Calculated properties

r²SCAN predicts that substitutional Na on the Ga site at a pure-edge threading dislocation (b = a) in GaN (P6$_{3}$mc) (Burgers vector 1/3⟨11-20⟩, line along [0001], glide plane (1-100), core structure: 5/7 ring, one defect per 10.4 Å of line) (remark: this method missed its lab check in Si) has a binding energy to the dislocation (positive if they attract, Fermi level 51% of the way up the gap, charge +1 at the core and -2 in the bulk) of 2.17 eV, a binding energy to the dislocation (positive if they attract, charge +1) of 4.36 eV, a binding energy to the dislocation (positive if they attract, charge 0) of 3.23 eV and a binding energy to the dislocation (positive if they attract, charge -2) of 1.80 eV.

r²SCAN+rVV10 predicts that the reaction Si-Si + HCl → Si-Cl + H-Si of one molecule with one Si-Si bond in amorphous SiO_x (x = 1.5) in a supercell of composition Si$_{44}$O$_{66}$ (at one 2.3 Å bond picked for a low transition state, with the attacked Si bonded to 2 O and 2 Si, and the leaving Si to 3 O and 1 Si at angles of 107°, 108° and 116° to the bond, at the transition state) (remark: the glass is a bond-switching model; other bonds change too) has an imaginary wavenumber with the rest of the glass held still of 769 cm-1, a distance from the attacked Si to the leaving Si of 2.54 Å, a distance from the attacked Si to the molecule's Cl of 2.85 Å, a distance from the molecule's Cl to the transferred H of 1.74 Å and a distance from the leaving Si to the transferred H of 1.77 Å.

RPBE molecular dynamics gives one impact of a neutral 25 eV Ar atom on α-cristobalite SiO2(101) with 4.9 F per nm² (incident along the normal, aimed at a point 0.1 Å from the highest Si atom, on a line that passes 0.72 Å from F 1.3 Å above the top and 0.10 Å from Si 0.1 Å below the top, slab at 0 K) (remark: not checked against measurements; one trajectory, not a mean) a kinetic energy of the reflected Ar of 2.15 eV and a share of its energy that the reflected Ar keeps of 8.6 %.

rev-vdW-DF2 predicts that one tantalum atom incorporated substitutionally on the silicon sublattice of tetragonal MoSi$_{2}$ at 4.5 Å below the Mo/Si-terminated (110) surface has a height of Ta above the clean surface's top atoms of -4.45 Å, a displacement of Ta from the lattice site of 0.10 Å, a distance from Ta to the nearest Mo of 2.63 Å, a distance from Ta to the nearest Si of 2.65 Å, a Bader charge of Ta of 0.88 e and a largest displacement of a host atom of 0.13 Å.

harmonic transition-state theory on r²SCAN+rVV10//rev-vdW-DF2 gives the reaction HI* → H* + I* on Rh(111) precovered with 3.0 CH2CHCH2 per nm² (1.01 nm² cell) (remark: the same calculation in rev-vdW-DF2 missed its lab check on clean surfaces' barriers; an adsorbed state may be short-lived; the saddle is mainly another motion than the bond's breaking; the slab's lower magnetic state isn't used) a log10 of the forward rate constant in s⁻¹ (200 °C) of 10.9, a log10 of the forward rate constant in s⁻¹ (300 °C) of 11.1 and a log10 of the forward rate constant in s⁻¹ (400 °C) of 11.2.

HSEsol gives Li on Mg's site next to Na on Mg's site in MgO (Fm-3m) (in its lowest form at each charge) (remark: the supercell may bias an open shell's anisotropy; not checked against measurements) a slope of the formation energy with tensile biaxial strain in the (001) plane (charge 0, minimum over orientations) of -97 meV/%, a slope of the formation energy with tensile biaxial strain in the (001) plane (charge 0, maximum over orientations) of -82 meV/%, a slope of the formation energy with tensile strain under uniaxial stress along [110] (charge 0, minimum over orientations) of -90 meV/% and a slope of the formation energy with tensile strain under uniaxial stress along [110] (charge 0, maximum over orientations) of 0 meV/%.

LAK on r²SCAN geometries predicts that an O atom (bonded to 1 In and 2 Ga; to 1 In and 3 Ga without the defect; 3.22 Å from the defect) at an O vacancy (charge 0; the missing O was bonded to 2 In and 1 Ga; nearest metals In at 1.6 Å, Ga at 1.8 Å, In at 2.7 Å, Ga at 3.0 Å and Ga at 3.3 Å) in amorphous ternary oxide containing indium and gallium in a mole ratio of 1 to 2 (remark: such values missed their lab check; a learned potential made the glass) has a quadrupole coupling C_Q of ¹⁷O of -2.48 MHz.

r²SCAN-D4//ωB97X-D3(BJ) gives the gas-phase dissociative ionization e⁻ + Co(CO)2(NO)(thf) → Co(CO)2(thf)⁺ + NO + 2 e⁻ (thf: tetrahydrofuran) (remark: not checked against measurements) a thermochemical threshold energy at 0 K of 8.59 eV.

PBE0-D3(BJ)/SMD//B3LYP-D4 gives the cleavage of the Si-N bond in Si(NH$_{2}$)$_{2}$(OH)-NH$_{2}$ (Si3N4 cluster model) by aqueous HF in the presence of H$_{3}$PO$_{4}$ (associative route in 1 M pre-associated etchant with 3 extra explicit solvent waters) (remark: this method missed its lab check; the change with temperature is unreliable; ωB97M-V's Si-N barriers are far below those from measured etch rates) a log10 of the Eyring rate per bond in s⁻¹ (80 °C, 1 mol/L of preassociated etchant) of 6.6 and a log10 of the Eyring rate per bond in s⁻¹ (160 °C, 1 mol/L of preassociated etchant) of 7.9.

r²SCAN gives a Zn atom (bonded to 4 O; 3.52 Å from the defect) at an O vacancy holding two H (charge +2; as one H on metal and a hydroxyl; the missing O was bonded to 1 Ga and 3 Zn; nearest metals Ga at 1.7 Å, Zn at 2.1 Å, Zn at 2.3 Å, Zn at 2.9 Å and Ga at 3.4 Å) in amorphous ternary oxide containing gallium and zinc in a mole ratio of 1 to 2 (remark: not checked against measurements; a learned potential made the glass; without the cell's charged background, about 0.2 eV higher per unit of positive charge; with the core hole its sign may differ) an initial-state Zn 1s binding-energy shift (relative to its element's mean in the defect-free film) of 0.00 eV and an initial-state Zn 1s binding-energy shift (relative to the same atom without the defect) of 0.04 eV.

r²SCAN gives Mg at the Σ3 (112)[1-10] symmetric tilt grain boundary in bcc W (one solute atom per 0.74 nm²) (remark: not checked against measurements) a free-surface segregation energy from a substitutional site in bulk W (negative if bound) (solute at its most stable site on either fracture surface) of -2.18 eV.

RPBE on r²SCAN geometries gives Re impurity in WSi$_{2}$ (I4/mmm) (chemical potentials bounded by the elemental phases or spontaneous vacancy formation, competing compounds not considered) (remark: the same calculation in r2SCAN missed its lab check; may not be converged with the cell's size; this route is in doubt) an equilibrium activation energy of diffusion by W vacancies, from its most stable site (W-rich) of 9.25 eV and an equilibrium activation energy of diffusion by W vacancies, from its most stable site (Si-rich) of 8.34 eV.

RPBE//r²SCAN+rVV10 gives the reaction Fe(HCOO)* + HCOOH(g) → Fe(HCOO)2* + H* (on O) at a top Fe atom (originally bonded to 5 O) on bare alpha-Fe$_{2}$O$_{3}$(01$\bar{1}$2) (A = 1.35 nm² per surface cell) (remark: not checked against measurements; a state may be metastable) a reaction energy of the ligand's uptake of -0.42 eV.

LAK on r²SCAN geometries predicts that GaAlAs$_{2}$ (P-4m2) doped with carbon to 6.8×10²⁰ cm⁻³ (6.25% of the aluminum sites) (chemically ordered alloy, periodic neutral impurities, r2SCAN lattice of the undoped host, spin-orbit coupling neglected) (remark: not checked against measurements) has a calculated mean energy of the minority-spin impurity band in the gap (above the valence band edge) of 1.59 eV, a calculated bottom of the minority-spin impurity band in the gap (above the valence band edge) of 1.25 eV, a calculated top of the minority-spin impurity band in the gap (above the valence band edge) of 1.70 eV, a filling of the minority-spin impurity band in the gap of 2 %, a share on C of the minority-spin impurity band in the gap of 20 % and a share on C's neighbors of the minority-spin impurity band in the gap of 35 %.

CCSD(T)//ωB97X-D3(BJ) gives gaseous MoCpCl2 (name: dichloro(cyclopentadienyl)molybdenum) (remark: not checked against measurements) a vertical ionization energy of 7.57 eV, an adiabatic ionization energy of 7.26 eV, a vertical electron affinity of 1.61 eV, an adiabatic electron affinity of 1.82 eV and an anion vertical detachment energy of 1.98 eV.

B3LYP-D4/C-PCM gives the second transition state in the aqueous cleavage of the Si-H bond of SiH(SiH3)F-H (a cluster model of silicon) by F⁻ (3 further explicit waters, etchant at 1 mol/L, associative path; at this point: Si-H breaks and H transfer) a Si-H distance (bond to the leaving group) of 2.090 Å and a magnitude of the imaginary frequency of 479 cm-1.